intermetallic Pt₃Ga₄ (C2/m, No. 12) | r²SCAN | Pt 5d projected DOS at the Fermi level (states/eV per Pt atom) 0.18 | Ga 4s projected DOS at the Fermi level (states/eV per Ga atom) 0.066 | Ga 4p projected DOS at the Fermi level (states/eV per Ga atom) 0.36